| Compound | Case | Functional | Remark | Adsorbate-induced VL shift vs. the surface before adsorption [eV] |
|---|---|---|---|---|
| α-cristobalite SiO2(101) with 4.9 single silanols per nm² | adsorbed product of the step O-HfBr3* + H2S → O-HfBr2(SH)* + HBr (earlier: HfBr4 binds at O-H and loses Br as HBr), coverage 0.61 per nm² | r2SCAN on r2SCAN+rVV10 geometries | the product may have lower forms | 0.46 |